Calculated properties

PBEsol run on monoclinic BaIrO3 (C2/c, no. 15), potassium-on-barium substitution (10-fold site), 1 in 6 finished: substitution energy = 2.87 eV
r2SCAN+SOC run on Ti2WNb2C5 (R3m), Sn substituting for Nb (site 2 of 2), 1 in 8 finished: substitution energy = 5.87 eV
rSCAN run on Hg4SSe3 (P3m1), Sb substituting for S, 1 in 4 (remark: doubtful: it includes the strain energy of another functional's geometry) finished: substitution energy = 1.22 eV
HSE06 run on monoclinic In2Al3BAs6 (Cm, no. 8), germanium-on-indium substitution (site 2 of 2), 1 in 6 (remark: doubtful: it includes the strain energy of another functional's geometry) finished: substitution energy = 1.14 eV
PBEsol run on tetragonal TiRuPtAl (P4mm, no. 99), manganese-on-titanium substitution, 1 in 8 finished: substitution energy = 1.10 eV
HSE06 run on trigonal Sn3Ge8Si (P3m1, no. 156), aluminum-on-silicon substitution, 1 in 4 (remark: doubtful: it includes the strain energy of another functional's geometry) finished: substitution energy = -0.33 eV
r2SCAN run on Sr2MgAu4In3 (C222), Pt substituting for Au (site 1 of 3), 1 in 12 finished: substitution energy = -0.37 eV
PBEsol run on tetragonal CeRhIn5 (P4/mmm, no. 123), gold-on-rhodium substitution, 1 in 4 finished: substitution energy = 0.66 eV
PBEsol run on orthorhombic BaUSi2O8 (Cmcm, no. 63), gallium-on-silicon substitution, 1 in 4 finished: substitution energy = 5.45 eV
SevenNet-l3i5 (machine-learned potential) run on orthorhombic Ag2ClF2 (Fddd, no. 70), selenium-on-chlorine substitution, 1 in 6 finished: substitution energy = 0.84 eV
PBEsol run on Ta3Mo8 (C2/m), W substituting for Ta (site 2 of 2), 1 in 9 finished: substitution energy = 0.41 eV
rMS-RPBEl run on orthorhombic PdTe4 (Pmna, no. 53), phosphorus-on-tellurium substitution (4-fold site), 1 in 32 (remark: doubtful: it includes the strain energy of another functional's geometry) finished: substitution energy = 0.62 eV
PBEsol run on cubic RaSrNiWO6 (F-43m, no. 216), sulfur-on-oxygen substitution, 1 in 24 (remark: not the ground state) finished: substitution energy = 3.60 eV
PBEsol run on V3B2 (P4/mbm), In substituting for V (6-fold site), 1 in 18 finished: substitution energy = 5.02 eV
LDA run on SnPtS2Te2 (P3m1), Br substituting for S (site 1 of 2), 1 in 8 (remark: doubtful: it includes the strain energy of another functional's geometry) finished: substitution energy = -0.35 eV
r2SCAN+rVV10 run on orthorhombic MoP2 (Cmc21, no. 36), aluminum-on-molybdenum substitution, 1 in 12 finished: substitution energy = 2.71 eV
PBEsol run on tetragonal Ti2MoSb (P4/mmm, no. 123), tantalum-on-titanium substitution, 1 in 16 finished: substitution energy = 0.69 eV
LDA run on SrCo3Ge2 (P6/mmm), Al substituting for Ge, 1 in 12 (remark: doubtful: it includes the strain energy of another functional's geometry) finished: substitution energy = 0.34 eV
PBEsol run on monoclinic LaZn3In (C2/m, no. 12), gallium-on-zinc substitution (4-fold site), 1 in 18 finished: substitution energy = -0.47 eV
N12 run on Rb2SrSn2Se4 (C2/m), P substituting for Se (7-fold site), 1 in 12 (remark: doubtful: it includes the strain energy of another functional's geometry) finished: substitution energy = 2.12 eV
HSE06 run on monoclinic Sr2Ca2Au (C2/m, no. 12), barium-on-strontium substitution, 1 in 12 (remark: doubtful: the cells may differ in a second way, such as a distortion that only some of them made, so their differences needn't come from the stated change) finished: substitution energy = 0.02 eV
PBEsol run on orthorhombic V3GaC (Cmcm, no. 63), boron-on-carbon substitution, 1 in 6 finished: substitution energy = 0.93 eV
PET-OMat-S (machine-learned potential) run on hexagonal Ti3Se4 (P63/m, no. 176), tungsten-on-titanium substitution, 1 in 12 finished: substitution energy = 2.51 eV
r2SCAN run on BeTe (P42/mnm), I substituting for Te, 1 in 16 finished: substitution energy = 2.15 eV
PET-OMat-S (machine-learned potential) run on hexagonal Sr3Ca2Sb3 (P63/mcm, no. 193), scandium-on-calcium substitution, 1 in 8 finished: substitution energy = 1.12 eV
r2SCAN run on tetragonal LaSc2Ni (P4/mmm, no. 123), cobalt-on-nickel substitution, 1 in 8 finished: substitution energy = 0.45 eV
HSE06 run on monoclinic Y4C2Te (P21/m, no. 11), phosphorus-on-tellurium substitution, 1 in 4 finished: substitution energy = -0.13 eV
r2SCAN+SOC run on trigonal AgZnGa (P3m1, no. 156), aluminum-on-gallium substitution, 1 in 9 finished: substitution energy = -0.09 eV
BEEF-vdW run on Mg3Sc9O2 (P-3m1), Zn substituting for Mg (site 1 of 2), 1 in 6 (remark: doubtful: it includes the strain energy of another functional's geometry) finished: substitution energy = -0.59 eV
r2SCAN run on triclinic Sr2B2S5 (P1, no. 1), antimony-on-sulfur substitution (site 5 of 5), 1 in 20 finished: substitution energy = 3.52 eV
PBEsol run on A-site-ordered perovskite CaMn3V4O12, chromium-on-vanadium substitution, 1 in 8 finished: substitution energy = 1.20 eV
LDA run on VPd3 (Pm-3m), Ge substituting for Pd, 1 in 24 (remark: doubtful: it includes the strain energy of another functional's geometry) finished: substitution energy = -0.13 eV